r2SCAN+rVV10 gives ordered Sb2Se1.5S1.5 [Pmc2_1, no. 26] a hole effective mass along b of 0.76 m_0, an effective mass of holes in the a direction of 1.2 m_0 and a hole effective mass along c of 4.4 m_0.
DFT (r2SCAN) gives LuNb3(PO4)6 [R3] a m* of holes parallel to the (001) plane of 42 m_0 and a hole effective mass along c of 13 m_0.
r2SCAN+U+rVV10 gives K6FeBr8 [I4/mmm, no. 139] a m* of holes parallel to the (001) plane of 46 m_0 and a hole effective mass along c of 31 m_0.
DFT (r2SCAN) predicts that merwinite (tricalcium magnesium disilicate) has an effective mass of holes in the a direction of 4.0 m_0, a hole effective mass along b of 9.0 m_0 and an out-of-plane hole effective mass (⊥ ab) of 42 m_0.
DFT (r2SCAN) gives Ag2CuZnF6 [P21/c] an out-of-plane hole effective mass (⊥ ab) of 2.0 m_0, an effective mass of holes in the a direction of 10 m_0 and a hole effective mass along b of 11 m_0.
DFT (r2SCAN) gives PuMg2H7 [P4_12_12, no. 92] a m* of holes parallel to the (001) plane of 23 m_0 and a hole effective mass along c of 19 m_0.
DFT (r2SCAN) gives Ag2ZnF8 [P21/c] a hole effective mass along b of 1.9 m_0, an effective mass of holes at 12° to the a-axis of 10 m_0 and a hole mass 12° off the ab-plane normal of 40 m_0.
DFT (r2SCAN) gives MgH2P2O7 [C2/c] an effective mass of holes in the a direction of 3.9 m_0 and a hole effective mass along b of 4.4 m_0.